Computed values

compound	symmetry	system	method	remark	result
NiPd₂Sc₄Zn	No. 166	(11-20) surface plane, thickness t = 6.9 Å	GGA-PBEsol	-	density of states within about 0.2 eV of the Fermi energy 0.798 states/eV per atom
Bi₂Hg₁₃Se₉Te₆	No. 1	closely spaced impurity pair	r²SCAN	-	minimum Bi–Bi separation 3.105 Å
LaNbSi₃	No. 194	(11-20) surface plane, thickness t = 12.4 Å	HSE	-	theoretical bandgap 0.00 eV
Ca2InGa3Al4	P-4m2	neutral Al-on-Ga antisite (4-fold site), 40-atom cell	HSE	-	density of states within about 0.4 eV of the Fermi energy 0.233 states/eV per atom
B20 CoSi	P213	Cd substituting for Si, 1 in 16	PET-OMat-S (machine-learned potential)	-	substitution energy 2.88 eV
GaIn₂Sr₄	No. 166	(10-11) surface plane, thickness t = 9.5 Å	r²SCAN	-	vacuum work function 2.74 eV
AgCl₆Cs₂Ga	No. 225	(110) surface plane, thickness t = 7.2 Å	GGA-PBEsol	-	ionization potential 6.45 eV
Ba₂GeO₂Te₂	No. 11	(010) surface plane, thickness t = 12.8 Å	HSE	doubtful: it includes the strain energy of another functional's geometry	surface formation energy 0.13 J/m²